We ran optB86b-vdW on rhombohedral chromium sesquiselenide and found that its calculated E_gap is 0.00 eV.